Computed values

| Formula | Symmetry | Case | Theory | Remark | Result |
|---|---|---|---|---|---|
| diamond cubic Si | Fd-3m | Au on Si's site next to interstitial F, charge +1, spin 1/2, about Cs symmetry, nucleus: Si with 4 Si at 2.35 to 2.36 Å, 3.69 Å from the atom with the most spin, mean of 2 alike | DD-PBE0 on HSE06 geometries | - | net spin within the atom's Voronoi cell 0.022 electrons |
| 4H-SiC | P63mc | Fe on Si's site, 4H polytype, charge -2, spin 2, on the hexagonal site of Si, about Cs symmetry, nucleus: Si with 4 C at 1.81 to 1.91 Å, 3.08 Å from the atom with the most spin | PBEsol on HSE06 geometries | sensitive to the k-mesh | net spin within the atom's Voronoi cell 0.017 electrons |
| β-Si3N4 | P63/m | interstitial O next to interstitial O, charge -1, spin 1/2, about C1 symmetry, nucleus: Si with 1 O at 1.59 Å and 3 N at 1.69 to 1.71 Å, 1.71 Å from the atom with the most spin | HSE06 | - | net spin within the atom's Voronoi cell -0.001 electrons; s-projected spin magnetization within the atom's PAW sphere -0.003 electrons; site-projected net spin of p character (PAW sphere) -0.004 electrons; Nd↑ − Nd↓ in the atom's PAW sphere 0.006 electrons |
| baddeleyite-type HfO2 | - | Y(Hf)–Vac(O), charge 0, spin 1/2, on the O site with 3 Hf at a mean 2.08 Å, about C1 symmetry, nucleus: O with 3 Hf at 2.05 to 2.11 Å, 2.11 Å from the atom with the most spin | r²SCAN on HSE06 geometries | - | net spin within the atom's Voronoi cell 0.050 electrons |
| α-quartz SiO2 | P3221 | C(O)–Cu(i), charge +1, spin 1, about C1 symmetry, nucleus: O with 2 Si at 1.65 to 1.66 Å and 1 Cu at 2.11 Å, 3.56 Å from the atom with the most spin | r²SCAN on HSE06 geometries | the ground state is unsure | net spin within the atom's Voronoi cell 0.019 electrons |